Simulation summary

Neutral antisite Te on the Sn sublattice (Te_Sn) in PbSnSeTe in P2/m (32 atoms per supercell, pure elements as reference) was studied in PBEsol (remark: doubtful), where its defect formation energy equals 1.3 eV.
the (100) Cu5In surface in Cmmm (5.7-Å-thick slab) was studied in PET-OMAD-S (machine-learned potential), where its surface energy equals 1.5 J/m2.
Nb5WPtAl in Pmm2 was studied in PET-OMat-S (machine-learned potential), where its bulk modulus equals 177 GPa.
Within r2SCAN+D3(BJ), the (100) surface of Sr2MgIn2 in P4/mbm (15.8 Å film) is found to have a calculated band gap of 0.0 eV.
Within WC, the (100) Zn3Sb2 surface in P-1 (4.2-Å-thick slab) is found to have a calculated smallest direct gap of 1.294 eV.
Mg2Pb3Se3Te2 in Imm2 was studied in r2SCAN, where its energy of formation equals -0.8 eV/atom.
Within PBEsol, Ca5Au4In in P4/mmm is found to have an energy of formation of -0.7 eV/atom.
Within r2SCAN, the neutral Mo vacancy (V_Mo) in TaWMo2 in P4/mmm (32 atoms per supercell, pure elements as reference) is found to have a defect formation energy of 4.0 eV.